1. tantalum at the coincidence-lattice interface of molybdenum (110) with the (0001) face of β-phase Si3N4, solute substitution for Mo at a distance of 1.0 Å from the interface plane, one solute per 1.05 nm², 15:2 surface-cell coincidence, 19.5° rotation, strain on Si3N4 3.6% and 1.5%: r2SCAN (remark: not checked against measurements; an idealized interface, with no sites tried inside the Si3N4) segregation energy from a substitutional site in bulk Mo (negative if bound) 0.00 eV
2. O_3≡Si• defect near the SiO2/Si(001) interface (model 2), 2.6 Å into the amorphous SiO2 from interface 1, total charge 0, reaction: among the atoms of Si• + HCl, a step that breaks H-Cl and Si-H and forms Si-H and Si-Cl: LC-ωPBE (remark: one path at one site in one model; a more direct path may be much lower; the dangling bond's spin starts on another atom; not checked against measurements) energy of the transition state relative to the neutral dangling bond alone and HCl in the gas 0.85 eV
3. AlMe2Cl adsorbed on β-Si3N4(0001) with 6.0 Cl and 6.0 NH per nm², molecular adsorption, coverage 0.67 nm⁻²: r2SCAN+rVV10 (remark: not checked against measurements; at best metastable, as a reacted form is lower in r2SCAN+rVV10) adsorption energy (against half a free [AlMe2Cl]2 molecule) 0.29 eV
4. reaction Rh(MeCp)(chd)(g) + 12 NH3(g) → Rh(s) + 12 HCN(g) + 39/2 H2(g), chd: 1,3-cyclohexadiene: rev-vdW-DF2 (remark: this method missed its lab check, putting depositions too far uphill) electronic reaction energy 25.45 eV, reaction free energy with each gas at 1 bar (200 °C) 9.01 eV, reaction free energy with each gas at 1 bar (300 °C) 6.52 eV, reaction free energy with each gas at 1 bar (400 °C) 3.98 eV
5. Sr-doped monoclinic ZrO2 (P21/c) with Sr on 3.12% of cation sites and charge-compensating vacancies on 1.56% of O sites, coherent with the (111) plane of the polar phase at +3% biaxial strain, in its own most stable orientation, one SQS supercell (Zr31SrO63): LDA (remark: not checked against measurements) energy relative to the polar Pca21 film -39.2 meV per formula unit
6. Ge (#227), (111) cleavage with H occupying interstitial sites on the fracture plane, H coverage of the plane 14.31 atoms nm⁻² or 2 per primitive 1×1 cell, no net cell charge, cleavage through a 2.46 Å interlayer gap: r2SCAN (remark: the guests by themselves already part the crystal) traction (at a rigid opening of 0.25 Å) -0.26 GPa, traction (at a rigid opening of 0.45 Å) 0.00 GPa, traction (at a rigid opening of 0.65 Å) 0.04 GPa, traction (at a rigid opening of 0.9 Å) 0.20 GPa, traction (at a rigid opening of 1.08 Å) 0.19 GPa, traction (at a rigid opening of 1.4 Å) 0.16 GPa
7. amorphous indium gallium zinc oxide with an atomic ratio of In:Ga:Zn = 1:1:2, Ga atom (neighbours O at 1.84, 1.85, 1.85 and 1.89 Å; nearest metal Ga at 3.14 Å; 2.69 Å from the defect) at interstitial H (charge 0; as H on metal; nearest metals Zn at 1.7 Å, Zn at 2.3 Å, In at 2.7 Å, Ga at 2.7 Å and Zn at 3.0 Å): r2SCAN (remark: a learned potential made the glass; this form is never the stable one in HSE06) net s spin on the atom (in its PAW sphere) -0.002 electrons, net p spin on the atom (in its PAW sphere) -0.002 electrons, net d spin on the atom (in its PAW sphere) -0.001 electrons
8. ZnInGaO4 (#160), Hf dopant on a Ga site, ordered structure, charge state +1, phonon-carrier scattering neglected, defect concentration 1×10²⁰ cm⁻³, directionally averaged: r2SCAN + T-matrix and Boltzmann transport (remark: this method missed its lab check on dopants that give free carriers; the defect's scattering is probably a little low; the real, disordered material conducts heat much less well) lattice thermal conductivity at 300 K (free paths limited by boundaries to 20 nm) 5.13 W/(m K), lattice thermal conductivity at 300 K (free paths limited by boundaries to 100 nm) 8.76 W/(m K), lattice thermal conductivity at 300 K (free paths limited by boundaries to 1000 nm) 14.6 W/(m K)
9. MgNiGe (Pnma): r2SCAN + spin-orbit coupling (remark: not checked against measurements) ballistic conductance per area (across the (111) plane) 0.588 ×10¹⁵ S/m², ballistic conductance per area (mean over all planes) 0.533 ×10¹⁵ S/m²
10. clean Mo(110) surface, O atom (bonded to C, and to 2 Mo of the surface) of intact adsorbed hexafluoroacetylacetone (enol), at a coverage of 0.89/nm²: RPBE ΔSCF on r2SCAN+rVV10 geometries (remark: its lab check passed, but had no case like this) core-level O 1s binding energy (from the Fermi level, calibrated to one measured line) 531.40 eV
11. Al3Sc (Pm-3m), F trapped at a vacancy of Sc, F next to 3 Al: PBEsol on rescaled r2SCAN geometries (remark: not checked against measurements) binding energy of interstitial F to the vacancy (positive if they attract, without zero-point energy) 0.92 eV, binding energy of interstitial F to the vacancy (positive if they attract, with zero-point energy from r2SCAN) 0.92 eV
12. sp²-bonded amorphous BN with a single Sn interstitial, defect charge +1, E_F at mid-gap, mean over cells (lowest-energy site in each): HSE06 on r2SCAN geometries (remark: not checked against measurements; the glass is a bond-switching model; the glass settled further in some cells; charge or spin leaves the guest in some cells; this method may prefer other sites) solution energy (against a free Sn atom) -2.26 eV
13. α-cristobalite SiO2(101) with 4.9 Q³ silanols/nm², F atom (in C2F4; bonded to C; one of 4 alike) of reacted C2F4 (turned into C2HF4O (with OH from the slab, on Si)), at a coverage of 0.61/nm²: r2SCAN ΔSCF on r2SCAN+rVV10 geometries (remark: its lab check passed, but had no case like this; other products may be lower) core-level F 1s binding energy (from the vacuum level of the adsorbate-free surface, calibrated to one measured line) 692.69 eV
14. H at an interstitial site in amorphous In-Ga-Zn oxide (In:Ga:Zn = 1:2:1 at. ratio), averaged over samples, E_F at the CBM, relative to ½H2: HSE06 (remark: a learned potential made the glass; the activation energy is too high, to judge by measurements) lowest formation energy plus long-range migration barrier (charge +1) 0.51 eV
15. gaseous SiCl2(NHMe2), name: dichloro(dimethylamine)silicon: ωB97X-D3(BJ) Si-Cl distance (center to ligand) 2.143 Å, Si-N distance 2.019 Å, Cl-Si-Cl angle 98 degrees, Cl-Si-N angle 91 degrees
16. gas-phase reaction Si(nBu)(NMe2)3 → SiH(NMe2)3 + C4H8, C4H8: 1-butene: r2SCAN-D4//PBE0-D3(BJ) (remark: not checked against measurements) reaction enthalpy at 298 K 121.7 kJ/mol